Simulation summary

Calculations on an Y substitutional on Ba in Ba2LaTaO6 (R-3) (1 in 8) with GGA-PBEsol yield a ΔE_sub of 1.0 eV.
Calculations on InGeTe (R-3m) with MACE-MPA-0+D3(BJ) (machine-learned potential) yield an E_f of -0.1 eV/atom.
Calculations on Co2Pt3Ni4 (C2/m) with PET-OMat-S (machine-learned potential) yield an E_f of -0.1 eV/atom.
Calculations on a Li substitutional on Zr in ZrS (P4/nmm) (25% Li) with GFN1-xTB (tight binding) yield a DOS within ~0.4 eV of EF of 2.675 states/eV per atom.
With HSE, we obtain for TlCu3S2(100) (C2/m) (13.3 Å film) an electron affinity of 3.5 eV.
With PET-OMat-S (machine-learned potential), we obtain for a Hg substitutional on Al in MoSi2-type Au2Al (1 in 9) a ΔE_sub of 1.7 eV.
Calculations on Pt3Ni(110) (Pmmm) (6.6 Å film) with HSE12 yield a net magnetization of 0.7 μB per atom.
Calculations on Ru substituting for Pd in TiPdGe (P31m) (1 in 9) with r²SCAN yield a ΔE_sub of 0.2 eV.
Calculations on MgSnCoF6(11-20) (P312) (8.0 Å film) with GGA-PBEsol yield a largest local magnetic moment (spin contribution) of 2.596 μB.
With TASK, we obtain for a neutral Ga-on-Li antisite defect in LiRh4GaO8 (F-43m) (56-atom cell) a computed widest band gap in the vicinity of the Fermi level of 1.097 eV and a computed E_LUMO − E_HOMO of 0.000 eV.
With r²SCAN, we obtain for Co3Si(100) (Pmmn) (4.0 Å film) a work function φ of 5.0 eV.
With HSE, we obtain for a Te substitutional on Br in a sheet of ScBr3 (1 in 24) an electron affinity of 5.2 eV.